First-principles data

PBEsol predicts that H on P's site in zinc-blende BP (F-43m) (charge -1, 1 unpaired electron, H relaxed off the site) (remark: from a small supercell, whose images affect the defect strongly) has a distance from H to P (the 2 nearest P among the neighbors of H and of its starting site) of 2.53 Å, a stretching force constant between H and P (the 2 nearest P among the neighbors of H and of its starting site) of 1.2 eV/Å², a distance from H to P (the 3rd nearest P among the neighbors of H and of its starting site) of 2.58 Å and a stretching force constant between H and P (the 3rd nearest P among the neighbors of H and of its starting site) of 1.1 eV/Å².